First-principles data

wurtzite AlAs (P6₃mc), (101̄0) face, 10.3 Å thick | PET-OMat-S (machine-learned potential) | surface formation energy 0.63 J m-2
rock-salt PbTe (Fm-3m), (001) surface, 16.4 Å film | GGA-PBE | surface formation energy 0.17 J m-2
Te-I, (0001) face, 6.0 Å thick | CHGNet 0.3.0+D3(BJ) (machine-learned potential) | surface formation energy 0.35 J m-2
HfReS2Te2 (Imm2), (110) surface, 5.3 Å film | GGA-PBE | surface formation energy 0.37 J m-2